DFT results

According to rev-vdW-DF2, the reaction Si(CH3)3(OC(CF3)(CHC(CF3)(O)))* → hfac* + Si(CH3)3* on Ir(111) (hfac: hexafluoroacetylacetonate) has a d(Si–O) at the transition state for the bond being cleaved of 2.16 angstrom, a ν‡ (magnitude of the imaginary frequency, fixed slab) of 160 cm^-1, a transition-state net Bader charge of the adsorbate of -0.68 e and an E_ZPE(TS) − E_ZPE(IS) of -0.02 eV.

According to rev-vdW-DF2, the loss of one O atom from adsorbed OSiO to the Co/Si-terminated CoSi(100) surface, leaving SiO* and O* has a d(Si–O) at the transition state for the bond being cleaved of 3.25 angstrom, a ν‡ (magnitude of the imaginary frequency, fixed slab) of 96 cm^-1, a transition-state net Bader charge of the adsorbate of -1.86 e and an E_ZPE(TS) − E_ZPE(IS) of -0.03 eV.

According to rev-vdW-DF2, the reaction cyclo[C(CH3)CHC(CH3)OSiO]* → SiOC(CH3)(CHC(CH3)(O))* on Rh(111) has a d(Si–O) at the transition state for the bond being cleaved of 2.31 angstrom, a ν‡ (magnitude of the imaginary frequency, fixed slab) of 110 cm^-1, a transition-state net Bader charge of the adsorbate of 0.38 e and an E_ZPE(TS) − E_ZPE(IS) of -0.06 eV.